Calculated properties

| formula | symmetry | system | method | remark | result |
|---|---|---|---|---|---|
| tetragonal Ni₂TiSi₃ | #139 | Pd(Ni) center (5-fold site), 1 out of 16 | GGA-PBEsol | doubtful: it relaxed to a cell whose proportions differ from the given one's by over 8% | substitution energy 0.89 eV |
| rhombohedral WRbCl₆ | #166 | - | GGA-PBEsol | - | formation energy -1.21 eV/atom |